Computed values

| Formula | Space group | System | Functional | Result |
|---|---|---|---|---|
| C1 Cr2 N1 | R$\bar{3}$m | spins ferromagnetic | GGA-PBE | mean atomic volume 8.7 Å^3/atom |
| ordered Si$_{0.5}$Ge$_{0.5}$ | R$\bar{3}$m | -1.5% biaxial strain in the (11-20) plane | GFN1-xTB (tight binding) | minimum optical phonon frequency ω$_{min}$ at the Γ point (imaginary modes negative) 60.67 cm^-1 |